Computed values

| Crystal | Space group | Case | Method | Remark | Activation energy of diffusion at a fixed vacancy concentration [eV] |
|---|---|---|---|---|---|
| TaB2 | No. 191 | Y diffusing by the vacancy mechanism, replacing tantalum, with a tantalum-site vacancy as its partner | PBEsol on r2SCAN geometries | the same calculation in r2SCAN missed its lab check | 6.55 |
| NbN | No. 187 | Na diffusing by the vacancy mechanism, replacing niobium, with a niobium-site vacancy as its partner | optB86b-vdW on r2SCAN geometries | the same calculation in r2SCAN missed its lab check; a structure wasn't relaxed in its final electronic state | 1.94 |
| NbC | Fm-3m | Zn migration by the vacancy mechanism, on C's site, paired with a vacancy of C | RPBE on r2SCAN geometries | the same calculation in r2SCAN missed its lab check; the ideal crystal is unstable in this method | 2.53 |
| V2N | No. 162 | Ir diffusing by the vacancy mechanism, replacing vanadium, with a vanadium-site vacancy as its partner | PBEsol on r2SCAN geometries | the same calculation in r2SCAN missed its lab check | 2.28 |
| Ta2N | No. 162 | Ga diffusing by the vacancy mechanism, replacing tantalum, with a tantalum-site vacancy as its partner | optB86b-vdW on r2SCAN geometries | the same calculation in r2SCAN missed its lab check | 3.16 |
| RuTi | No. 221 | Pd diffusing by the vacancy mechanism, replacing ruthenium, with a ruthenium-site vacancy as its partner | optB86b-vdW on r2SCAN geometries | the same calculation in r2SCAN missed its lab check; an upper bound | 3.79 |
| Mo3Si | No. 223 | Li diffusing by the vacancy mechanism, replacing molybdenum, with a molybdenum-site vacancy as its partner | PBEsol on r2SCAN geometries | the same calculation in r2SCAN missed its lab check | 2.23 |
| ScAl | No. 221 | Nb diffusing by the vacancy mechanism, replacing scandium, with a scandium-site vacancy as its partner | optB86b-vdW on r2SCAN geometries | the same calculation in r2SCAN missed its lab check; the whole cell distorts, so it may depend on the cell's size | 1.50 |
| RuSi | No. 221 | Ge diffusing by the vacancy mechanism, replacing ruthenium, with a ruthenium-site vacancy as its partner | optB86b-vdW on r2SCAN geometries | the same calculation in r2SCAN missed its lab check; may not be converged with the cell's size; an upper bound | 2.58 |
| Ti2AlC | No. 194 | Bi diffusing by the vacancy mechanism, replacing aluminum, with an aluminum-site vacancy as its partner | RPBE on r2SCAN geometries | the same calculation in r2SCAN missed its lab check | 0.58 |
| RhAl | No. 221 | Ir diffusing by the vacancy mechanism, Ir substituting for Al together with an Al vacancy as the initial state, whose lowest-energy solute-vacancy complex places Ir on an Rh site | PBEsol on r2SCAN geometries | the same calculation in r2SCAN missed its lab check; an upper bound | 2.01 |
| Ta2C | P-3m1 | Re migration by the vacancy mechanism, on Ta's site, paired with a vacancy of Ta | r²SCAN | this method missed its lab check; a structure wasn't relaxed in its final electronic state | 3.55 |